r2SCAN+rVV10 predicts that orthorhombic BiTiNbO6 [No. 33] has a change of the mean refractive index with pressure of 4.30 10⁻³ per GPa, a largest stress-optic coefficient of 11.06 per TPa, a largest acousto-optic figure of merit for longitudinal sound of 4.71 10⁻¹⁵ s³/kg and a largest Brillouin figure n⁷p²/ρv of 813 10⁻⁹ m² s/kg.
r2SCAN+rVV10 gives InAlN2 [Pmc21] a change of the mean refractive index with pressure of -4.78 10⁻³ per GPa, a largest stress-optic coefficient of 4.40 per TPa, a largest acousto-optic figure of merit for longitudinal sound of 3.01 10⁻¹⁵ s³/kg and a largest Brillouin figure n⁷p²/ρv of 201 10⁻⁹ m² s/kg.
r2SCAN+rVV10 predicts that orthorhombic Dy2TeSe2 [No. 62] has a change of the mean refractive index with pressure of 29.76 10⁻³ per GPa, a largest stress-optic coefficient of 22.02 per TPa, a largest acousto-optic figure of merit for longitudinal sound of 95.41 10⁻¹⁵ s³/kg and a largest Brillouin figure n⁷p²/ρv of 3146.9 10⁻⁹ m² s/kg.
r2SCAN+rVV10 gives rhombohedral diholmium trisulfide (Ho2S3) [No. 167] a change of the mean refractive index with pressure of 8.02 10⁻³ per GPa, a largest stress-optic coefficient of 13.39 per TPa, a largest acousto-optic figure of merit for longitudinal sound of 6.24 10⁻¹⁵ s³/kg and a largest Brillouin figure n⁷p²/ρv of 292.7 10⁻⁹ m² s/kg.
r2SCAN+rVV10 predicts that ZnBeGe2N4 [Pc] has a change of the mean refractive index with pressure of -2.46 10⁻³ per GPa, a largest stress-optic coefficient of 4.07 per TPa, a largest acousto-optic figure of merit for longitudinal sound of 2.08 10⁻¹⁵ s³/kg and a largest Brillouin figure n⁷p²/ρv of 24.0 10⁻⁹ m² s/kg.
r2SCAN+rVV10 predicts that monoclinic Ga2Si2O7 [No. 15] has a change of the mean refractive index with pressure of 1.92 10⁻³ per GPa, a largest stress-optic coefficient of 4.33 per TPa, a largest acousto-optic figure of merit for longitudinal sound of 1.29 10⁻¹⁵ s³/kg and a largest Brillouin figure n⁷p²/ρv of 33.0 10⁻⁹ m² s/kg.
r2SCAN+rVV10 gives tetragonal NaZn2InTe4 [No. 82] a change of the mean refractive index with pressure of -7.12 10⁻³ per GPa, a largest stress-optic coefficient of 42.4 per TPa, a largest acousto-optic figure of merit for longitudinal sound of 23.13 10⁻¹⁵ s³/kg and a largest Brillouin figure n⁷p²/ρv of 85.5 10⁻⁹ m² s/kg.
r²SCAN predicts that tetragonal cuprous aluminum tetrabromide (CuAlBr4) [No. 112] has a change of the mean refractive index with pressure of 54.84 10⁻³ per GPa, a largest stress-optic coefficient of 38.28 per TPa, a largest acousto-optic figure of merit for longitudinal sound of 54.05 10⁻¹⁵ s³/kg and a largest Brillouin figure n⁷p²/ρv of 509.7 10⁻⁹ m² s/kg.
r2SCAN+rVV10 gives orthorhombic Ho3AlS6 [No. 36] a change of the mean refractive index with pressure of 10.21 10⁻³ per GPa, a largest stress-optic coefficient of 4.85 per TPa, a largest acousto-optic figure of merit for longitudinal sound of 7.87 10⁻¹⁵ s³/kg and a largest Brillouin figure n⁷p²/ρv of 410.6 10⁻⁹ m² s/kg.